Calculated properties

Crystal  Case  Functional  Kinetic energy of the Ga along the normal (at 121.84 fs) [eV]  Kinetic energy of the Ga along the normal (at 143.61 fs) [eV]  Kinetic energy of the Ga along the normal (at 173.87 fs) [eV]  Kinetic energy of the Ga along the normal (at 208.25 fs) [eV]
bare GaSb(110) surface  recoil ejection of Ga from the surface, kick along the outward normal to the Ga atom, which has 3 Ga-Sb bonds to the surface and lies 0.77 Å below the highest atom, 1.58 nm² cell at 0 K, one trajectory after a recoil of 5.505 eV  r²SCAN molecular dynamics  1.70  1.32  0.96  0.80